## a free-standing (001) film of 6 cation layers cut from polar orthorhombic (Pca21) Hf0.5Zr0.5O2, polar axis c, Hf and Zr in alternate planes, 1×2 cell, with 2 × (OH⁻ added on the positive face and H⁺ added on the negative face), doped with 1 Mg for Hf and 1 O vacancy per 53 Å² cell, dopants in the outermost cation layer at the polarization's negative face
LDA on r2SCAN+rVV10 geometries results
remark: not checked against measurements; includes a lasting rearrangement of the host
E$_{sol}$(Mg), rock-salt MgO consumed, monoclinic HfO$_2$ released: -0.274 eV per Mg

## a free-standing (110) film of 6 cation layers cut from rutile (P42/mnm) TiO2, 2×1 cell, bare, doped with 1 Mg for Ti and 1 O vacancy per 38 Å² cell, dopants in the second cation layer
r2SCAN on r2SCAN+rVV10 geometries results
remark: not checked against measurements
solution energy (taking up rock-salt MgO and giving off rutile TiO2): 1.574 eV per Mg
doping-induced change in the vacuum level difference (dopant-side surface minus opposite surface): -0.76 eV